Computed values

formula  symmetry  system  theory  remark  result
metal-insulator-metal stack (monoclinic HfO2(010), W(110) electrodes, O excess of 5.6 atoms/nm²)  -  Hf atom (bonded to 7 O at 2.02 to 2.22 Å; 3.3 Å into the monoclinic HfO2(010) from the electrode's outer plane) in a stack  LAK ΔSCF on r2SCAN geometries  atoms' shifts narrowly missed their lab check; one small model of the interface; the shift's zero is unsure by a few tenths of an eV; the frozen core made Hf's shifts 21% too large in test molecules  Hf 4f BE shift (reference: mean peak position in monoclinic HfO2(010), 3–5.5 Å from the metal) -0.35 eV
MoSi2(110) surface step MoBr4(a) → MoBr3(a) + Br(a) (tetragonal phase, Mo/Si-terminated)  -  -  optB88-vdW//rev-vdW-DF2  this method puts whole depositions too far uphill  reaction energy E_rxn, non-interacting separate adsorbates 0.32 eV
crystalline InGaZnO4 (R3m) containing 4.9×10²⁰ cm⁻³ of substitutional Zr on 4% of the Ga positions  -  crystal with Ga and Zn in separate layers, periodic array of neutral dopants, at the undoped r2SCAN lattice, site symmetry 3m  DFT-r2SCAN  not checked against measurements  ⟨dNN⟩ around Zr 2.024 Å; minimum nearest-neighbor bond length d_min of Zr 1.993 Å; maximum nearest-neighbour distance of Zr 2.075 Å; off-site displacement of the zirconium atom 0.02 Å; mean bond distance between the atom to be replaced and its first neighbours in the perfect host crystal 1.932 Å
β-Si3N4  -  Si interstitial (Si_{i}), lowest-energy configuration for each charge state  DFT-r2SCAN  the supercell may bias an open shell's anisotropy; not checked against measurements  dE_f/dε_∥ ((001) biaxial strain, tension positive, charge state +1, EF = E_VBM) -207 meV/%; rate of change of formation energy with axial tensile strain, stress applied along [100] only, charge +1, electron chemical potential at the valence band maximum -60 meV/%
decomposition of adsorbed Mo(N(CH3)2)4 to adsorbed Mo(CH3NCH2)(N(CH3)2)3 and adsorbed H on molybdenum (110) precovered with 24.0 boron atoms per square nanometer  -  slab area 1.75 × 10⁻¹⁴ cm² per cell  r2SCAN+rVV10//rev-vdW-DF2  the same calculation in rev-vdW-DF2 missed its lab check on clean surfaces' barriers; the search may have missed a lower arrangement of the layer  ETS − EIS, with the adsorbed reactant as initial state 0.94 eV; reverse activation energy relative to the separately adsorbed products 1.91 eV; transition-state energy relative to the gas-phase reactant -3.48 eV
C6H6 adsorbed on the Si-terminated C54-TiSi2(111) surface precovered with 17.6 Si atoms/nm²  -  slab area 1.82 × 10⁻¹⁴ cm² per cell  rev-vdW-DF2  the layer is metastable  net QTAIM charge on the adsorbate -0.01 e; Δφ on adsorption -0.13 eV; harmonic ν_max of the adsorbate 3096 1/cm
reaction SiHCl2(a) → SiCl2(a) + H(a) on PtSi(011), Si termination, b < a < c axis convention  -  -  rev-vdW-DF2  -  dTS(Si-H), breaking bond 2.00 Å; ν‡ (magnitude of the imaginary frequency, fixed slab) 161 1/cm; net adsorbate charge at the transition state from Bader analysis -0.22 e; zero-point energy correction to the forward activation energy -0.07 eV
aqueous conversion of [LaCl(H2O)7]²⁺ (square antiprismatic, singlet) to [LaCl(H2O)6]²⁺ (capped octahedral, singlet)  -  any H2O consumed or released counted as liquid water  LC-ωPBE-D3(BJ)/SMD//B3LYP-D4 with no outer waters  not checked against measurements  standard-state Gibbs free energy change (25 °C) 3.8 kJ mol⁻¹
amorphous InGaZnO4 cooled from the melt at 3 K/ps  -  O atom (bonded to 3 In and 1 Ga; 3.61 Å from the defect) at interstitial H (charge -1; as a hydroxyl; nearest metals Zn at 2.5 Å, Zn at 2.6 Å, Ga at 2.7 Å, Zn at 2.8 Å and Ga at 3.2 Å)  DFT-r2SCAN  not checked against measurements; a learned potential made the glass; metals trap two of the electrons, and in HSE06 such forms are almost never as stable as charge +1; includes a lasting rearrangement of the glass; without the cell's charged background, about 0.2 eV higher per unit of positive charge; with the core hole its sign may differ  initial-state ΔBE(O 1s) vs. the O mean in the defect-free film 0.30 eV; initial-state chemical shift of the O 1s XPS binding energy from the same atom's defect-free value -0.11 eV
gas-phase dissociative electron attachment e⁻ + SiH3(OtBu) → SiH3⁻ + OtBu  -  -  r2SCAN-D4//ωB97X-D3(BJ)  not checked against measurements  minimum energy thermochemically required for the reaction at 0 K 3.13 eV
amorphous hydrogenated silicon carbonitride (a-SiCN:H) containing 39 at.% hydrogen (Si36N22C28H54 model)  -  reaction Si-C + NH3 → Si-NH2 + H-C of one molecule with one Si-C bond, one site chosen for a low-lying product: 1.89 Å bond, attacked Si with 1 H, 1 N and 2 C neighbors, leaving C with 1 H and 3 Si neighbors, angles to the bond 90°, 110° and 146°  r2SCAN+rVV10  not checked against measurements; the glass is a bond-switching model  energy of the pre-reaction complex relative to the gas-phase molecule and the bare glass -0.45 eV
a-SiO2 with a surface OH coverage of 4.1 per nm²  -  reaction [C6H14Si]H* + RuO4 → [C6H14Si]ORuO2(OH)* at a full inhibitor layer of butyl(dimethylamino)dimethylsilane (bound by SiMe2(nBu)(NMe2) + H* → SiC6H15* + C2H7N; 2.1 per nm²), 1.45 nm² supercell, gas pressure 10 Pa  transition-state theory on optB88-vdW//r2SCAN+rVV10  not checked against measurements; one patch of a glass that a learned potential made; the slab has a lower form; with estimated vibrations  activation energy of the reaction from the adsorbed state, from the local Arrhenius slope at 250 °C 0.96 eV; log10 of the forward rate constant from the adsorbed state (s⁻¹) at 250 °C 3.4; log10 of the rate constant of the reverse reaction in s⁻¹ at 250 °C 0.7; lg(rf / s⁻¹) per site, reverse reaction excluded, T = 250 °C -2.3
diamond cubic Si  Fd-3m  N interstitial defect neighboring an O interstitial defect (N_{i}–O_{i}), charge 0, spin 1/2, about Cs symmetry, nucleus: Si with 1 O at 1.64 Å, 1 N at 1.74 Å and 2 Si at 2.32 to 2.33 Å, 2.94 Å from the atom with the most spin  PBEsol on HSE06 geometries  this charge is never the stable one  spin density integrated over the atom's Voronoi cell 0.012 electrons
reaction NH3* + I* → NH2* + HI* on Al-terminated γ-TiAl(110)  -  -  RPBE//rev-vdW-DF2  a lower minimum lies just before the saddle; only an estimate, as no saddle converged  barrier height from the separately adsorbed reactants 1.67 eV
antifluorite Rh2P  -  -  DFT-r2SCAN  not checked against measurements  squared Drude plasma energy 46.9 eV²
gas-phase reaction AlH(CH3)Cl → Al(CH3)Cl + H  -  -  r2SCAN+rVV10//PBE0-D3(BJ)  not checked against measurements  enthalpy change for the reaction at 298 K 334.8 kJ mol⁻¹